First-principles data

According to SevenNet-l3i5+D3(BJ) (machine-learned potential), In4Te2SeS (P3m1) (-4.5% biaxial strain in the (0001) plane, other dimensions held) has an energy relative to the unstrained cell of 32.91 meV/atom and a mean in-plane stress, positive in tension of -3.952 GPa.
According to r²SCAN, triclinic silver manganese phosphate (P1̄) has a largest spin moment on one atom of 4.570 μB.